- wurtzite gallium mononitride, nearest-neighbor B_Ga–F_N pair, charge +1, spin 1/2, about C1 symmetry, nucleus: Ga with 3 N at 1.95 to 1.96 Å, with the most spin: r2SCAN on HSE06 geometries (remark: this charge is never the stable one) nuclear quadrupole coupling constant (NQCC) of gallium-69 26.6 MHz, Voronoi spin population of the atom 0.367 electrons
- beta-gallium sesquioxide [C2/m], nearest-neighbor Li_Ga–N_O pair, charge +2, spin 1/2, on the Ga site with 4 O at a mean 1.84 Å and the O site with 3 Ga at a mean 1.87 Å, about C1 symmetry, nucleus: Ga with 6 O at 1.91 to 2.17 Å, 3.03 Å from the atom with the most spin: r2SCAN on HSE06 geometries nuclear quadrupole coupling constant (NQCC) of gallium-69 -15.1 MHz, Voronoi spin population of the atom 0.009 electrons
- InGaZnO4 [P2/m], Tc on Ga's site, Ga and Zn ordered in rows, charge 0, spin 2, about Cs symmetry, nucleus: Ga with 5 O at 1.84 to 2.23 Å, 3.41 Å from the atom with the most spin, mean of 2 alike: DD-PBE0 on HSE06 geometries nuclear quadrupole coupling constant (NQCC) of gallium-69 16.4 MHz, Voronoi spin population of the atom 0.012 electrons
- monoclinic zirconium(IV) oxide [P2₁/c], nearest-neighbor Ga_Zr–V_O pair, charge -2, spin 1/2, on the O site with 3 Zr at a mean 2.09 Å, about C1 symmetry, nucleus: Ga with 2 O at 1.93 to 2.14 Å, part of the defect, 2.99 Å from the atom with the most spin: DD-PBE0 on HSE06 geometries nuclear quadrupole coupling constant (NQCC) of gallium-69 -49.9 MHz, Voronoi spin population of the atom 0.059 electrons
- sapphire (aluminum(III) oxide), nearest-neighbor Ga_Al–V_Al pair, charge -2, spin 1/2, about C1 symmetry, nucleus: Ga with 6 O at 1.81 to 2.19 Å, part of the defect, 4.13 Å from the atom with the most spin: r2SCAN on HSE06 geometries nuclear quadrupole coupling constant (NQCC) of gallium-69 -17.1 MHz, Voronoi spin population of the atom 0.000 electrons
- bixbyite diindium trioxide, nearest-neighbor Ga_In–Mg_In pair, charge 0, spin 1/2, on the In site with 6 O at a mean 2.18 Å and the In site with 6 O at a mean 2.19 Å, about C1 symmetry, nucleus: Ga with 6 O at 2.00 to 2.15 Å, part of the defect, 2.15 Å from the atom with the most spin: PBEsol on HSE06 geometries (remark: a lower, rearranged state exists) nuclear quadrupole coupling constant (NQCC) of gallium-69 12.7 MHz, Voronoi spin population of the atom -0.006 electrons